First-principles data

Within optB88-vdW//rev-vdW-DF2, Co(acac)3 adsorbed on Si-terminated CoSi2(111) precovered with 4.0 I per nm² (1.49 nm² cell, acac: acetylacetonate) (remark: the same calculation in rev-vdW-DF2 missed its lab check on clean surfaces) is found to have an adsorption energy E_ads (negative = bound) of -1.33 eV.
Zn on La's site in hexagonal La2O3 [P-3m1] (charge +1, spin 1, about Cs symmetry, nucleus: La with 7 O at 2.30 to 2.70 Å, 2.7 Å from the atom with the most spin, mean of 2 alike) was studied in HSE06 (remark: a lower, rearranged state exists; the isotropic part lacks core polarization), where its isotropic hyperfine constant a_iso of ¹³⁹La equals -4.46 MHz and its lanthanum-139 axial hyperfine parameter b (with A∥ = a + 2b) equals 12.7 MHz.
Within HSE06-D3(BJ)//r2SCAN+rVV10 with a CCSD(T) cluster correction, the etch step (*Ge)GeH2Cl + H(g) → *Ge• + GeH3Cl(g) (H• breaking the last Ge-Ge back bond) on H-terminated Ge(111) with one H per top-layer Ge atom (surface unit cell of 1.25 nm²) (remark: this method missed its lab check on barriers; semilocal DFT tends to lower or remove radicals' barriers) is found to have a reaction barrier with respect to the adsorbed reactant of 0.30 eV, a TS energy relative to separated reactants of 0.29 eV, a reverse activation barrier relative to the adsorbed products of 1.44 eV and an Ea,overall (largest rise from any state to a later one, incl. desorption) of 0.34 eV.
Within harmonic transition-state theory on r2SCAN+rVV10//rev-vdW-DF2, the reaction CH3F* → CH3* + F* on Si-terminated Mo5Si3(110) (remark: the same calculation in rev-vdW-DF2 missed its lab check on barriers; a structure isn't fully relaxed) is found to have a log10 of the forward rate coefficient in s⁻¹ at 200 °C of 6.9, a log10 of the forward rate coefficient in s⁻¹ at 300 °C of 7.9, a log10 of the forward rate coefficient in s⁻¹ at 400 °C of 8.5, a log10 of the reverse rate coefficient in s⁻¹ per surface site at 300 °C, for unit coverages of the reacting species of -8.7 and a log10 of the reactive sticking coefficient at 300 °C of -4.1.
A surface N atom (bonded to 3 Ga, and to C of the adsorbate; 0.1 Å above the adsorbate-free surface's top heavy atom) beside intact adsorbed hexafluoroacetylacetone (enol) on clean GaN(10-10) (coverage = 1.01/nm2) was studied in PBEsol ΔSCF on r2SCAN+rVV10 geometries (remark: its lab check passed, but had no case like this; at best metastable, as a reacted form is lower), where its N 1s binding energy (referenced to the vacuum level of the adsorbate-free surface, calibrated to one measured line) equals 402.75 eV and its N 1s core-level shift with respect to the substrate line equals 0.67 eV.
gaseous SiCl(CH2CH3)3 was studied in ωB97X-D3(BJ), where its net dipole moment equals 2.26 D.
interstitial H near the interface of SiO2 on Ge(001) (2.4 Å into the amorphous SiO2 from interface 2, bonded to 1 O at charge +1, bonded to 1 H at charge -1) was studied in HISS (remark: one site in one model; the defect moves or rebonds away from this site; its depth differs with its charge; the same calculation in HSE06 missed its lab check), where its spacing of the (q/q−1) and (q+1/q) charge transition levels, U_eff = ε(q/q−1) − ε(q+1/q), at q = 0 equals -1.05 eV.
Within rev-vdW-DF2 on r2SCAN+rVV10 geometries, the reaction Si-O + H2 → Si-H + H-O of one molecule with one Si-O bond in Al2SiO5 (amorphous) (min. found across such bonds) (remark: the same calculation in r2SCAN+rVV10 missed its lab check on reaction energies; a learned potential made the glass; the search is unsure in glasses with a metal) is found to have a ΔE_rxn (vs. free molecule + empty glass, negative = favourable) of 0.61 eV.
an isolated gold adatom on the (100) surface of copper subjected to 3% tensile biaxial strain was studied in r2SCAN+rVV10, where its nearest-neighbour distance to Cu at the saddle point for the most facile hop equals 2.43 angstrom, its transition-state height above the clean surface's topmost atom, for the lowest-barrier hop equals 1.96 angstrom, its Bader partial charge at the lowest-barrier hop's transition state equals -0.37 e and its adatom local spin magnetic moment, magnitude, by Hirshfeld analysis at the saddle of the minimum-barrier hop equals 0.00 Bohr magnetons.
Within HISS, a Si dangling bond (three O back bonds) near the SiO2/Si(001) interface (model 2) (2.6 Å into the amorphous SiO2 from interface 1, total charge 0, reaction: Si-H + H2S → Si-SH + H2) (remark: one path at one site in one model; more than one step, with one saddle converged; not checked against measurements) is found to have an activation barrier in the forward direction of 2.63 eV and a back-reaction barrier, Eb,rev of 2.44 eV.
the reaction Co(tmeda)* + O* → Co(CH3N(CH3)CH2CHN(CH3)CH3)* + OH* on Co(0001) (tmeda: tetramethylethylenediamine) was studied in rev-vdW-DF2 (remark: this method puts whole depositions too far uphill), where its reaction energy with each species adsorbed separately equals 0.69 eV.
The band of the antisymmetric Si-C stretch of CH3 bonded to Si (mixed with the rock of CH3 bonded to Si; 2 modes per cell) at the reacting site after the step O-H* + SiMe3(NMe2) → O-SiMe3* + HNMe2 on dried amorphous SiO2, with strained, exposed Si and 1.4 free OH per nm² (1.5 nm² cell) was studied in r2SCAN+rVV10 (remark: such values missed their lab check in r2SCAN+rVV10; one small patch, and a learned potential made the glass; the product may have lower forms), where its lowest harmonic frequency in the band equals 694 cm⁻¹ and its highest harmonic frequency in the band equals 703 cm⁻¹.
Within r2SCAN on HSE06 geometries, H_i-La_Hf in hafnon (HfSiO4) (charge +2, spin 1, about C1 symmetry, nucleus: O with 1 Si at 1.66 Å and 2 Hf at 2.19 to 2.29 Å, 2.25 Å from the atom with the most spin) (remark: the defect's images may have set the spin's place; in a test radical the isotropic part was over 25% off the all-electron value) is found to have a ¹⁷O Fermi contact term of -32.4 MHz and an anisotropic part b of the ¹⁷O hyperfine interaction (A∥ = a_iso + 2b) of -27.6 MHz.
Within HSE06 on r2SCAN geometries, an O atom (bonded to 3 In; 3.00 Å from the defect) (the higher in coupling of 2 such) at an O vacancy (charge +2; the missing O was bonded to 3 In and 1 Zn; nearest metals Zn at 2.0 Å, In at 2.4 Å, In at 2.5 Å, In at 2.6 Å and In at 3.3 Å) in amorphous oxide of In and Zn in the atomic ratio 2:1 (remark: such values missed their lab check; a learned potential made the glass) is found to have a nuclear quadrupole coupling constant C_Q of ¹⁷O of 4.50 MHz.
Within binary-encounter-Bethe (BEB) theory on Hartree-Fock orbitals with an ωB97M-V threshold, gaseous Ni(OAc)2 (name: bis(acetato)nickel) (remark: not checked against measurements; a ground state's spin is unsure) is found to have a Maxwellian electron-impact ionization rate coefficient at Te = 2 eV of 1.1e-16 m³/s, a Maxwellian electron-impact ionization rate coefficient at Te = 3 eV of 1.3e-15 m³/s and a Maxwellian electron-impact ionization rate coefficient at Te = 5 eV of 1.2e-14 m³/s.
the aqueous cleavage of the In-O bond of In(OH)2(H2O)-OSn(OH)3 (a cluster model of an oxide of In, Ga, Zn or Sn, such as IGZO or ITO) by H2O2 (keeping its O-O bond) (3 further explicit waters, etchant at 1 mol/L, a path on which the metal first binds the new group) was studied in ωB97M-V/C-PCM//B3LYP-D4 (remark: this method missed its lab check; includes the metal's uptake of water; the metal may hold too few waters; forms with a further bridge, which can be much lower, were left out), where its G(reactant complex) − G(separated reactants) at 25 °C equals -102.4 kJ/mol, its Gibbs free energy of the intermediate (bond intact, new non-water ligand on the metal) relative to the separated reactants at 25 °C equals -101.9 kJ/mol, its free energy of the second transition state (In–O bond breaking) relative to the isolated reactants at 25 °C equals -52.7 kJ/mol and its product-complex free energy at 25 °C, referenced to the free reactants equals -60.2 kJ/mol.